Calculated properties

Task: estimate the DD-PBE0 on HSE06 geometries result for a Mn_Ga-Sn_Ga pair in GaN (charge +1, spin 2, about C1 symmetry, nucleus: Mn with 4 N at 1.94 to 2.06 Å, part of the defect and with the most spin) (remark: transition-metal guests' couplings missed their lab check; the orbital term is left out, and may be large).
Answer: isotropic part of the manganese-55 hyperfine interaction -90.6 MHz and ⁵⁵Mn anisotropic hyperfine coupling b (A∥ = a + 2b) 23.5 MHz